Simulation summary

Crystal	Symmetry	Case	Method	Tensile surface stress τ averaged over in-plane directions [N/m]
orthorhombic PuWC<sub>2</sub>	Pnma	(1 0 0) slab, terminated by C over C and PuW	r²SCAN	-3.6
NiAs-type ScTe	P6<sub>3</sub>/mmc	(10-10) slab, terminated by Te over 2 Sc	r²SCAN+rVV10	0.9
tetragonal MgCdZn<sub>2</sub>S<sub>4</sub>	I-42m	(1 0 2) slab, terminated by MgCdZn<sub>2</sub>S<sub>4</sub> over MgCdZn<sub>2</sub>S<sub>4</sub>	r²SCAN	0.1
trigonal ZnFeIrO<sub>6</sub>	P-31c	(10-10) slab, terminated by FeO<sub>2</sub> (out of FeIrO<sub>4</sub>) over IrO<sub>2</sub> (out of FeIrO<sub>4</sub>) and Zn<sub>2</sub>O<sub>4</sub>	r²SCAN	-0.3
monoclinic CoInTiS<sub>3</sub>	P2<sub>1</sub>/m	(1 0 -2) slab, terminated by S (out of TiS) over Ti (out of TiS) and InS	r²SCAN	0.3
orthorhombic SrPdGa<sub>3</sub>	Cmcm	(1 1 0) slab, terminated by Pd over Sr	r²SCAN	0.0
Cu2SiTe3	Cc	(010) surface, ending in half a plane of Cu2Te2 over CuSiTe2	r²SCAN+rVV10	0.0
tetragonal Au<sub>2</sub>In	I4/mmm	(0 0 1) slab, terminated by Au over In	r²SCAN	-1.4
VPt3	Pm-3m	(110) surface, ending in half a plane of VPt over 2 Pt	r²SCAN	3.2
monoclinic Ba<sub>2</sub>P<sub>7</sub>Cl	P2<sub>1</sub>/m	(0 1 0) slab, terminated by a half-occupied layer of P over P, Ba<sub>2</sub>P<sub>3</sub>Cl, P, 2 P and P	r²SCAN+rVV10	-0.1
ZrPtZn5	P4/mmm	(112) surface, ending in 2 Zn over ZrPtZn	r²SCAN	0.4
orthorhombic Sc<sub>3</sub>ZrSb<sub>4</sub>	Cmmm	(1 1 0) slab, terminated by a half-occupied layer of Sc over 2 Sb	r²SCAN+rVV10	-0.7
monoclinic MnGeO<sub>3</sub>	-	(0 1 0) slab, terminated by 2 O over Mn	r²SCAN+U	1.4
Rh2CrSn	I4/mmm	(001) surface, ending in half a plane of CrSn over 2 Rh	r²SCAN	0.8
Magnéli phase V<sub>8</sub>O<sub>15</sub>	-	(0 1 1) slab, terminated by O over O, O, 2 O and V	r²SCAN	0.3
monoclinic CoSF	P2/m	(1 1 0) slab, terminated by F over S	r²SCAN	0.6